mBEEF run on Sc6Ir5Pt in Cmmm finished: theoretical E_g = 0.00 eV
BEEF-vdW run on PtPd8 in I4/mmm finished: theoretical E_g = 0.00 eV
DFT-r2SCAN run on LaCoBC in P4/nmm, (001) surface plane, 7.7 Å thick film finished: theoretical E_g = 0.00 eV
DFT-r2SCAN run on LaRh2Si2 in Fmmm finished: theoretical E_g = 0.00 eV